Computed values

compound & symmetry & functional & remark & ΔH_mix relative to Au₂InSn₂Sb (P4̄m2) and Au₂InBi₂Sb (P4̄m2) [meV per atom] \\
\hline
Au₂InSnBiSb & P4̄m2, no. 115 & optB88-vdW & doubtful: it includes the strain energy of another functional's geometry & -1.324 \\